Formula	Case	Functional	Remark	Result
Al(Me-amd)(C2H5)2(ads) → Al(C2H5)2(ads) + Me-amd(ads) on IrAl(110) (Al/Ir-terminated)	Me-amd: N,N'-dimethylacetamidinate	optB88-vdW//rev-vdW-DF2	the same calculation in rev-vdW-DF2 missed its lab check	barrier height from the adsorbed reactant to the transition state 0.21 eV; apparent activation energy relative to the gas-phase reactant -1.95 eV
loss of one Cl atom from adsorbed MoCl2 to the surface, forming MoCl* and Cl*, on Si-terminated MoSi2(112) in the tetragonal phase	-	optB88-vdW//rev-vdW-DF2	the same calculation in rev-vdW-DF2 missed its lab check	barrier height from the adsorbed reactant to the transition state 0.68 eV
reaction Ti(N(CH3)2)3(NH2)(Cp)* → Ti(HN(CH3)2)(N(CH3)2)2Cp(NH)* on N/Ti-terminated TiN(100)	-	rev-vdW-DF2	this method missed its lab check; further bonds break past the saddle	barrier height from the adsorbed reactant to the transition state 1.27 eV
decomposition of surface-bound H2 to 2 surface-bound hydrogen atoms on Ir(111) already carrying 16.5 Si per nm²	1.03 nm² cell	rev-vdW-DF2	this method missed its lab check on clean surfaces' barriers; the surface itself rearranges; the layer has a lower arrangement that the search missed; the layer is metastable	barrier height from the adsorbed reactant to the transition state 0.74 eV
elementary step CH3CCHCCH* + * → CH3CCH* + CHC* on Si-terminated NiSi2(111)	-	optB88-vdW//rev-vdW-DF2	the same calculation in rev-vdW-DF2 missed its lab check	barrier height from the adsorbed reactant to the transition state 1.89 eV
surface decomposition of HCO* to CO* + H* on the Si termination of Mo3Si(110)	-	rev-vdW-DF2	this method missed its lab check; the saddle is mainly another motion than the bond's breaking	barrier height from the adsorbed reactant to the transition state 0.51 eV
the reaction AlH(Me-amd)* → Al(Me-amd)* + H* on Al/Rh-terminated RhAl(110)	Me-amd: N,N'-dimethylacetamidinate	rev-vdW-DF2	this method missed its lab check	barrier height from the adsorbed reactant to the transition state 0.05 eV
loss of one H atom from adsorbed CH3CH2CHC to the surface, forming CH3CHCHC* and H*, on Si-terminated WSi2(112) in the tetragonal phase	-	r²SCAN+rVV10//rev-vdW-DF2	the same calculation in rev-vdW-DF2 missed its lab check	barrier height from the adsorbed reactant to the transition state 0.56 eV
MoOCl2(ads) → MoCl2(ads) + O(ads) on the Mo(111) surface	-	optB88-vdW//rev-vdW-DF2	the same calculation in rev-vdW-DF2 missed its lab check	barrier height from the adsorbed reactant to the transition state 0.62 eV
CH3C(C)CHC(CH3)CO* → CH3C(C)CHCCH3* + CO* on Ru(0001)	-	r²SCAN+rVV10//rev-vdW-DF2	the same calculation in rev-vdW-DF2 missed its lab check	barrier height from the adsorbed reactant to the transition state 1.15 eV
ligand dissociation step Rh(hfac)(CO)2(a) → Rh(CO)2(a) + hfac(a) at the (111) face of Rh	hfac: hexafluoroacetylacetonate	optB88-vdW//rev-vdW-DF2	the same calculation in rev-vdW-DF2 missed its lab check	barrier height from the adsorbed reactant to the transition state 0.90 eV; apparent activation energy relative to the gas-phase reactant -2.52 eV
surface decomposition of CH3OH* to CH3O* + H* on the Si termination of TaSi2(10-12)	-	optB88-vdW//rev-vdW-DF2	the same calculation in rev-vdW-DF2 missed its lab check; the surface itself rearranges	barrier height from the adsorbed reactant to the transition state 0.45 eV; apparent activation energy relative to the gas-phase reactant -0.16 eV
dissociation of adsorbed CH3CH(CH3)NC(CH3)N into adsorbed CH3C(CH3)NC(CH3)N and H on the Al/Ni-terminated NiAl(110) surface	-	optB88-vdW//rev-vdW-DF2	the same calculation in rev-vdW-DF2 missed its lab check	barrier height from the adsorbed reactant to the transition state 1.11 eV
BHCl(ads) → BH(ads) + Cl(ads) on the Cu(111) surface	-	RPBE//rev-vdW-DF2	-	barrier height from the adsorbed reactant to the transition state 0.64 eV
the reaction Mo(NH3)Cl2* → MoCl2* + NH3* on Mo/N-terminated β-Mo2N(001)	-	rev-vdW-DF2	this method missed its lab check	barrier height from the adsorbed reactant to the transition state 0.88 eV
reaction AlH2(Cp)* → AlH2* + (Cp)* on Al-terminated Al3Ti(110)	-	rev-vdW-DF2	this method missed its lab check; the saddle is mainly another motion than the bond's breaking	barrier height from the adsorbed reactant to the transition state 0.79 eV; apparent activation energy relative to the gas-phase reactant -1.47 eV